Calculated properties

tetragonal ordered AgCl$_{0.5}$Br$_{0.5}$(110) (I-42d), 8.5 Å slab by HSEsol => conduction band minimum below the vacuum level 4.59 eV
monoclinic Ti$_2$Al$_5$ (C2/m) by r²SCAN => shortest interatomic contact 2.776 angstrom
monoclinic Sr$_2$CaZn$_9$(100) (C2/m), 9.0 Å slab by GGA-PBEsol => work function 3.04 eV
orthorhombic BaPd$_2$Ga(100) (Pmmn), 8.7 Å slab by r²SCAN => γ$_{surf}$ 0.88 J/m2
monoclinic Sr$_2$Na$_4$Se$_3$S (Cm) by PBEsol+D3(BJ) => hole effective mass (harmonic mean over directions) 0.680 m0
orthorhombic Ga$_2$Te$_5$ (Cmc2$_1$), sheet, 1-layer-thick film by SevenNet-l3i5+D3(BJ) (machine-learned potential) => cleavage energy E$_{cl}$ 0.36 J/m2
triclinic Fe$_2$Ge$_8$As$_3$P$_5$ (P1) by GGA-PBEsol => hole effective mass (harmonic mean over directions) 2.144 m0, median photon energy of the optical transitions 2.947 eV
monoclinic CoP$_2$O$_7$ (C2) by r²SCAN => a-axis length 6.559 angstrom, b 7.789 angstrom, unit-cell parameter c 4.499 angstrom
tetragonal CaMg$_6$VO$_8$ (P4/mmm) by SCAN0 => calculated E$_{LUMO}$ − E$_{HOMO}$ 3.715 eV, largest single-site spin moment (m$_{max}$) 2.643 Bohr magnetons
trigonal NiCu$_2$(0001) (P-3m1), 12.2 Å slab by DFT-LDA (remark: doubtful: it includes the strain energy of another functional's geometry) => γ$_{surf}$ 1.88 J/m2
tetragonal Li$_4$NpO$_5$ (I4/m) by r²SCAN => G$_{VRH}$ 59.26 GPa, isotropic Young's modulus in the Voigt–Reuss–Hill (VRH) scheme 146.0 GPa, elastic stiffness c11 152.2 GPa, elastic stiffness c12 46.94 GPa, elastic stiffness c13 56.93 GPa, elastic stiffness c33 198.5 GPa
SbSe2 (C2/m), sheet, 2 layers by revTPSS => CBM effective mass 0.37 m0